Sr4PSbICl (space group P2/m) / TM (remark: doubtful: the cell and its end members may not have kept one structure) / energy of mixing from Sr4PSbI2 and Sr4PSbCl2 in the P2/m structure 36.47 meV/atom